Simulation summary

r2SCAN meta-GGA run on yttrium sesquioxide (space group Ia3̄, no. 206), cubic bixbyite, relaxed uniaxial tension in the [110] direction finished: deformation energy ΔE at 1% strain in tension = 0.8 meV/atom, deformation energy ΔE at 2.5% strain in tension = 5.0 meV/atom, deformation energy ΔE at 5% strain in tension = 19.2 meV/atom, deformation energy ΔE at 7.5% strain in tension = 41.4 meV/atom, deformation energy ΔE at 10% strain in tension = 70.4 meV/atom, deformation energy ΔE at 12.5% strain in tension = 104.9 meV/atom
r2SCAN meta-GGA run on AlSb (space group F-43m), in tension along [111], other stresses relaxed finished: deformation energy ΔE at 1% strain in tension = 0.9 meV/atom, deformation energy ΔE at 2.5% strain in tension = 5.7 meV/atom, deformation energy ΔE at 5% strain in tension = 22.0 meV/atom, deformation energy ΔE at 7.5% strain in tension = 48.1 meV/atom, deformation energy ΔE at 10% strain in tension = 82.7 meV/atom, deformation energy ΔE at 12.5% strain in tension = 124.0 meV/atom
r2SCAN meta-GGA run on elemental ruthenium (space group Fm3̄m, no. 225), under equibiaxial tensile strain in the (111) plane, relaxed along the normal (remark: run without spin, though a magnetic state lies lower at the highest stress; past the first instability in r2SCAN) finished: strain energy at 15% biaxial strain = 843.4 meV/atom, strain energy at 16% biaxial strain = 919.9 meV/atom
r2SCAN meta-GGA run on aluminium nitride (space group F4̄3m, no. 216), tensile loading in the [100] direction, uniaxial stress state (remark: past the first instability in r2SCAN) finished: deformation energy ΔE at 52.5% strain in tension = 2018.9 meV/atom
r2SCAN meta-GGA run on carborundum (space group P6₃mc, no. 186), 6H, (0001)[21̄1̄0] shear, all other stress components relaxed finished: deformation energy (21% strain in shear) = 227.8 meV/atom, deformation energy (24.5% strain in shear) = 300.6 meV/atom, deformation energy (28% strain in shear) = 378.5 meV/atom, deformation energy (31.5% strain in shear) = 459.9 meV/atom
r2SCAN meta-GGA run on gallium monophosphide (space group F4̄3m, no. 216), fully relaxed (111)[112̄] shear deformation finished: deformation energy (21% strain in shear) = 107.8 meV/atom, deformation energy (24.5% strain in shear) = 140.9 meV/atom, deformation energy (28% strain in shear) = 176.3 meV/atom, deformation energy (31.5% strain in shear) = 213.2 meV/atom, deformation energy (35% strain in shear) = 251.1 meV/atom, deformation energy (38.5% strain in shear) = 289.6 meV/atom
r2SCAN meta-GGA run on titanium(III) nitride (space group Fm3̄m, no. 225), ordered Al-for-Ti substitution (1 per 8 Ti sites), neutral Ti7AlN8 cell of symmetry Fm-3m, in tension along [100], other stresses relaxed finished: deformation energy ΔE at 1% strain in tension = 1.6 meV/atom, deformation energy ΔE at 2.5% strain in tension = 9.0 meV/atom, deformation energy ΔE at 5% strain in tension = 32.5 meV/atom, deformation energy ΔE at 7.5% strain in tension = 66.1 meV/atom, deformation energy ΔE at 10% strain in tension = 106.7 meV/atom, deformation energy ΔE at 12.5% strain in tension = 151.6 meV/atom
r2SCAN meta-GGA run on zirconium(III) nitride (space group Fm3̄m, no. 225), under uniaxial strain perpendicular to (111), in-plane lattice parameters fixed finished: deformation energy ΔE at 1.2% strain in tension = 2.3 meV/atom, deformation energy ΔE at 3% strain in tension = 14.0 meV/atom, deformation energy ΔE at 6% strain in tension = 54.1 meV/atom, deformation energy ΔE at 9% strain in tension = 117.4 meV/atom, deformation energy ΔE at 12% strain in tension = 201.4 meV/atom, deformation energy ΔE at 15% strain in tension = 303.6 meV/atom
r2SCAN meta-GGA run on platinum cobaltate (space group R3̄m, no. 166), delafossite structure, in shear on (0001) along [01-10], other stresses relaxed finished: deformation energy (1.4% strain in shear) = 0.5 meV/atom, deformation energy (3.5% strain in shear) = 3.3 meV/atom, deformation energy (7% strain in shear) = 13.4 meV/atom, deformation energy (10.5% strain in shear) = 30.5 meV/atom, deformation energy (14% strain in shear) = 54.9 meV/atom, deformation energy (17.5% strain in shear) = 87.2 meV/atom
r2SCAN meta-GGA run on trisilicon tetranitride (space group P31c, no. 159), α-Si₃N₄-type, (0001)[112̄0] shear, other stresses relaxed (remark: the indices depend on the axes' setting, which may be turned 180° about c from the usual one) finished: deformation energy (1.4% strain in shear) = 0.9 meV/atom, deformation energy (3.5% strain in shear) = 5.5 meV/atom, deformation energy (7% strain in shear) = 21.9 meV/atom, deformation energy (10.5% strain in shear) = 49.3 meV/atom, deformation energy (14% strain in shear) = 88.0 meV/atom, deformation energy (17.5% strain in shear) = 137.9 meV/atom
r2SCAN+rVV10 run on tungsten(IV) sulfide (space group P6₃/mmc, no. 194), 2H, (0001)[11̄00] shear, all other stress components relaxed finished: deformation energy (5.7% strain in shear) = 2.4 meV/atom, deformation energy (6.1% strain in shear) = 2.7 meV/atom, deformation energy (7% strain in shear) = 3.2 meV/atom
r2SCAN meta-GGA run on cadmium(II) telluride (space group F4̄3m, no. 216), under equibiaxial tensile strain in the (100) plane, relaxed along the normal finished: strain energy at 12% biaxial strain = 95.2 meV/atom, strain energy at 14% biaxial strain = 124.8 meV/atom, strain energy at 16% biaxial strain = 158.3 meV/atom, strain energy at 18% biaxial strain = 196.7 meV/atom